* orthorhombic Sr₃ZrHfTiO₉ (space group Amm2): r²SCAN distance from titanium to the furthest atom in its first coordination sphere 2.032 angstrom
* rhombohedral ordered Ge₀.₂Si₀.₈C (space group R3m): GFN1-xTB (tight binding) average electron effective mass 0.58 mₑ
* trigonal In₈Te₃Se₃S₂ (space group P3m1), +4.5% shear strain between [1-100] and [0001]: PET-OMAD-S+D3(BJ) (machine-learned potential) ΔE vs. the undeformed cell 1.685 meV/atom, shear stress τ 0.369 GPa
* tetragonal SrPd₂As₂ (space group P4/mmm): PBE+U volume 20.7 A^3/atom